Calculated properties

| crystal | space group | case | lab value | theory | remark | result |
|---|---|---|---|---|---|---|
| YbAl$_3$ | - | (311) film, about 8 Å thick, with Pb for the outermost Al | - | DFT-HSE06 | - | computed energy band gap 0.00 eV |
| Sc$_4$Ru$_3$Ga | R$\bar{3}$m, no. 166 | neutral ruthenium vacancy (8-fold site), 32-atom cell | - | LAK | - | electronic density of states near the Fermi level (within about 0.4 eV) 0.502 states/eV per atom |
| ScInO | R-3m | (10-11) surface, 8.9 Å film | - | MACE-MPA-0 (machine-learned potential) | - | surface energy σ 0.65 J m⁻² |
| CaYAuSn | F$\bar{4}$3m, no. 216 | (110) face, 12.9 Å film | - | DFT-PBEsol | - | work function Φ 3.46 eV |
| Zr$_3$Co$_2$Ga$_4$ | C2/m, no. 12 | (010) face, 8.1 Å film | - | DFT-HSE06 | - | computed energy band gap 0.00 eV |
| Ru$_4$CuAl$_5$ | P4/m, no. 83 | - | - | r2SCAN+SOC | - | electronic density of states near the Fermi level (within about 0.2 eV) 0.275 states/eV per atom |
| Hf$_2$VN$_3$ | P$\bar{3}$m1, no. 164 | titanium substituting for vanadium, 1 in 4 | - | DFT-PBEsol | doubtful | electronic density of states near the Fermi level (within about 0.4 eV) 0.444 states/eV per atom |
| La$_4$BiAsSe$_2$ | P2/m, no. 10 | - | - | DFT-HSE06 | - | electronic density of states near the Fermi level (within about 0.4 eV) 0.360 states/eV per atom |
| TiNiAl$_2$ | Cmcm, no. 63 | (001) face, 9.4 Å film | - | r2SCAN+rVV10 | - | electronic density of states near the Fermi level (within about 0.2 eV) 0.790 states/eV per atom |
| Ni3Sn-type La3Al | P63/mmc | - | band gap = 0 eV (a metal, no gap) | DFT-PBEsol | - | computed energy band gap 0.00 eV |
| ZrTa$_2$Fe$_3$ | P4/mmm, no. 123 | - | - | DFT-PBEsol | - | volume per atom 14.4 Å³/atom |
| Y$_2$NbVO$_8$ | I$\bar{4}$m2, no. 119 | - | - | DFT-HSE06 | - | volume per atom 13.9 Å³/atom |
| ordered Zr$_{0.5}$Ti$_{0.5}$VN$_2$ | R$\bar{3}$m, no. 166 | boron substituting for nitrogen (next to 3 Ti and 3 Zr), 12.5% B | - | DFT-r2SCAN | - | electronic density of states near the Fermi level (within about 0.4 eV) 0.585 states/eV per atom |
| Ti$_7$V$_3$Si$_6$ | P$\bar{6}$2m, no. 189 | niobium substituting for vanadium, 1 in 6 | - | DFT-r2SCAN | - | electronic density of states near the Fermi level (within about 0.4 eV) 0.652 states/eV per atom; electron spin polarization in an energy window around E$_F$ 9.91 %; maximum site-projected spin moment 1.310 μ_B |
| CaNi4Sn6 | I-42m | (100) surface, 10.1 Å film | - | DFT-PBEsol | - | work function Φ 4.31 eV |
| B1 PbS | - | iodine substituting for sulfur, 1 in 16 | - | WC | doubtful: it includes the strain energy of another functional's geometry | energy of substitution 0.79 eV |
| ScNi$_8$P$_2$ | C2/m, no. 12 | - | - | DFT-PBEsol | - | electronic density of states near the Fermi level (within about 0.4 eV) 0.833 states/eV per atom; Hill shear modulus 76.07 GPa; Hill Young's modulus E$_H$ 202.9 GPa; ν$_{VRH}$ 0.334; longitudinal acoustic velocity (polycrystalline average) 6.342 km/s; speed of sound (shear waves, polycrystal) 3.168 km/s |
| Ag$_3$BiSe$_4$ | Pmn2$_1$, no. 31 | neutral selenium vacancy (site 1 of 3), 32-atom cell | - | DFT-HSE06 | doubtful: the cells may differ in a second way, such as a distortion that only some of them made, so their differences needn't come from the stated change | electronic density of states near the Fermi level (within about 0.4 eV) 0.433 states/eV per atom |
| Pd2In3 | P-3m1 | Sn substituting for Pd, 1 in 12 | - | MACE-MPA-0 (machine-learned potential) | - | energy of substitution 2.01 eV |
| GdCrO3 | Pnma | (001) surface, 10.5 Å film | - | DFT-PBEsol | not the ground state | E$_{vac}$ − E$_{CBM}$ 3.41 eV |
| Sr$_2$AgGa | Amm2, no. 38 | (010) face, 9.1 Å film | - | DFT-r2SCAN | - | average nearest-neighbor distance 2.917 Å; film thickness (nucleus to nucleus) 6.966 Å; min. internuclear distance 2.563 Å |
| full-Heusler HfPd$_2$Sn | - | - | - | AM05 | - | electronic density of states near the Fermi level (within about 0.4 eV) 0.402 states/eV per atom |
| Mg$_2$YPt$_9$ | P4/mmm, no. 123 | tin substituting for magnesium, 1 in 4 | - | DFT-PBEsol | - | energy of substitution 0.44 eV |
| Ti$_3$TaNb | C2/m, no. 12 | (110) face, 6.4 Å film | - | HISS | - | computed energy band gap 0.00 eV |
| TiNbO$_4$ | I4$_1$md, no. 109 | (110) face, 9.4 Å film | - | DFT-PBEsol | - | E$_{vac}$ − E$_{CBM}$ 4.63 eV |
| Ga | - | (010) film, about 12 Å thick, with Al for the outermost Ga | - | optPBE-vdW | doubtful | electronic density of states near the Fermi level (within about 0.2 eV) 0.411 states/eV per atom |
| Ti$_2$VSi$_3$ | Amm2, no. 38 | - | - | PET-MAD-S 1.6 (machine-learned potential) | - | Hill shear modulus 90.54 GPa; Hill Young's modulus E$_H$ 224.2 GPa; ν$_{VRH}$ 0.238; longitudinal acoustic velocity (polycrystalline average) 7.562 km/s; speed of sound (shear waves, polycrystal) 4.433 km/s; Debye temperature from elastic constants 609.0 K |
| SnS$_2$ | I$\bar{4}$2d, no. 122 | (110) face, 8.1 Å film | bulk SnS2 (CdI2 type, P-3m1): smallest direct gap = 2.88 eV (single crystal, forbidden direct transitions, optical absorption) | DFT-HSE06 | - | computed direct gap E$_g$,dir 2.791 eV |
| tetragonal Heusler FeRh$_2$Sn | - | (100) face, 8.2 Å film | - | DFT-PBEsol | - | electronic density of states near the Fermi level (within about 0.2 eV) 0.896 states/eV per atom; maximum site-projected spin moment 3.213 μ_B |
| HfTiMoPd | P4mm, no. 99 | (110) face, 9.1 Å film | - | DFT-HSE06 | doubtful: it includes the strain energy of another functional's geometry | surface energy σ 2.17 J m⁻² |
| Ca$_4$LuB$_3$O$_{10}$ | Cm, no. 8 | germanium substituting for boron (site 2 of 2), 1 in 6 | - | r2SCAN+D3(BJ)-ATM | - | energy of substitution 5.03 eV |
| AlB2-type ZrB$_2$ | - | - | - | DFT (LDA) | - | electronic density of states near the Fermi level (within about 0.4 eV) 0.105 states/eV per atom |